First-principles data

We ran PET-OMat-S (machine-learned potential) on Ba4Pd8As4Bi3Sb (Amm2, No. 38) and found that its bulk modulus is 63 GPa.
We ran MACE-MPA-0 (machine-learned potential) on TiTa6Nb2 (P-3m1, No. 164) and found that its bulk modulus is 172 GPa.